First-principles data

According to PET-OMAD-S (machine-learned potential), chalcopyrite NaPN2 (I-42d, tetragonal) ((001)-plane biaxial strain: +4.5%, cell clamped out of plane) has an energy relative to the unstrained cell of 40.41 meV/atom and a mean in-plane stress, positive in tension of 12.04 GPa.

At the DFT (PBE) level, diamond (carbon) ((001)-plane biaxial strain: +1.6%, cell clamped out of plane) shows an energy relative to the unstrained cell of 10.38 meV/atom and a mean in-plane stress, positive in tension of 17.63 GPa.

At the PET-MAD-S 1.6 (machine-learned potential) level, 2H-SiC (P63mc) (+1.5% shear strain between [0001] and [11-20]) shows an energy relative to the unstrained cell of 1.024 meV/atom and a shear stress of 2.137 GPa.

At the PET-OMat-S (machine-learned potential) level, Al2BP3 (P3m1, trigonal) ((0001)-plane biaxial strain: -2.4%, cell clamped out of plane) shows an energy relative to the unstrained cell of 14.27 meV/atom and a mean in-plane stress, positive in tension of -5.601 GPa.

According to DFT (PBEsol), CdTe (cadmium telluride) ((001)-plane biaxial strain: +3%, cell clamped out of plane) has an energy relative to the unstrained cell of 15.17 meV/atom and a mean in-plane stress, positive in tension of 2.359 GPa.

According to DFT (LDA), fluorite-type strontium chloride (Fm-3m, cubic) (biaxially strained by +1% in the (001) plane) has an energy relative to the unstrained cell of 1.502 meV/atom and a mean in-plane stress, positive in tension of 0.878 GPa.

At the DFT (PBEsol) level, tetragonal calcium carbide (uniaxial [110] strain of +1.5%) shows an energy relative to the unstrained cell of 0.962 meV/atom and a uniaxial stress, positive in tension of 1.494 GPa.

At the PET-OMAD-S (machine-learned potential) level, AuLuGe (P6_3mc, hexagonal) (biaxially strained by +1.5% in the (0001) plane) shows an energy relative to the unstrained cell of 6.408 meV/atom and a mean in-plane stress, positive in tension of 3.464 GPa.

According to PET-OMAD-S+D3(BJ) (machine-learned potential), Be2C (Fm-3m) (-0.8% uniaxial strain along [111]) has an energy relative to the unstrained cell of 0.622 meV/atom and a uniaxial stress, positive in tension of -3.876 GPa.

According to PET-OMat-S (machine-learned potential), B2AsSb (P-4m2) (+3% biaxial strain in the (100) plane, other dimensions held) has an energy relative to the unstrained cell of 23.86 meV/atom and a mean in-plane stress, positive in tension of 7.438 GPa.

According to DFT (PBEsol), Li3Sb (Fm-3m) (+0.5% uniaxial strain along [111]) has an energy relative to the unstrained cell of 0.094 meV/atom and a uniaxial stress, positive in tension of 0.496 GPa.

According to GFN1-xTB (tight binding), wurtzite boron phosphide (biaxially strained by -2.4% in the (11-20) plane) has an energy relative to the unstrained cell of 18.58 meV/atom and a mean in-plane stress, positive in tension of -10.73 GPa.

According to MACE-MPA-0 (machine-learned potential), BaCO3 (barium carbonate) (R3m, rhombohedral) (uniaxial [0001] strain of +1.5%) has an energy relative to the unstrained cell of 0.408 meV/atom and a uniaxial stress, positive in tension of 0.548 GPa.

According to GFN1-xTB (tight binding), GaN (gallium nitride) (biaxially strained by -2% in the (0001) plane) has an energy relative to the unstrained cell of 7.234 meV/atom and a mean in-plane stress, positive in tension of -4.610 GPa.

According to PET-OMat-S (machine-learned potential), GaAs (gallium arsenide) (uniaxial [110] strain of -0.5%) has an energy relative to the unstrained cell of 0.201 meV/atom and a uniaxial stress, positive in tension of -0.523 GPa.

At the PET-OMat-S (machine-learned potential) level, wurtzite CdSe (P63mc) (-3% biaxial strain in the (0001) plane, other dimensions held) shows an energy relative to the unstrained cell of 18.63 meV/atom and a mean in-plane stress, positive in tension of -3.519 GPa.

At the PET-OMAD-S (machine-learned potential) level, ZnBeS2 (P-4m2, tetragonal) (uniaxial [100] strain of -2.4%) shows an energy relative to the unstrained cell of 3.703 meV/atom and a uniaxial stress, positive in tension of -3.007 GPa.

At the DFT (LDA) level, GaSrGeH (P3m1, trigonal) (biaxially strained by +0.5% in the (0001) plane) shows an energy relative to the unstrained cell of 0.476 meV/atom and a mean in-plane stress, positive in tension of 0.828 GPa.

According to PBE+D3, zinc-blende ZnO (biaxially strained by +4.5% in the (111) plane) has an energy relative to the unstrained cell of 34.08 meV/atom and a mean in-plane stress, positive in tension of 9.632 GPa.

At the RPBE level, Ba2NH (barium nitride hydride) (R-3m, rhombohedral) ((0001)-plane biaxial strain: +1%, cell clamped out of plane) shows an energy relative to the unstrained cell of 1.423 meV/atom and a mean in-plane stress, positive in tension of 0.860 GPa.

At the modified Tersoff (force field) level, 2H-silicon (sheared by +1.5% between the [1-100] and [11-20] axes) shows an energy relative to the unstrained cell of 0.919 meV/atom and a shear stress of 0.978 GPa.

At the PET-OMAD-S+D3(BJ) (machine-learned potential) level, beta-cristobalite SiO2 (I-42d) (-1% uniaxial strain along [001]) shows an energy relative to the unstrained cell of 0.288 meV/atom and a uniaxial stress, positive in tension of -0.643 GPa.

At the MACE-MPA-0 (machine-learned potential) level, Cd2SSe (P-4m2) (-2.4% biaxial strain in the (001) plane, other dimensions held) shows an energy relative to the unstrained cell of 9.995 meV/atom and a mean in-plane stress, positive in tension of -2.490 GPa.

According to PET-OMat-S (machine-learned potential), B2 MgLa (Pm-3m) (-1% uniaxial strain along [001]) has an energy relative to the unstrained cell of 0.131 meV/atom and a uniaxial stress, positive in tension of -0.127 GPa.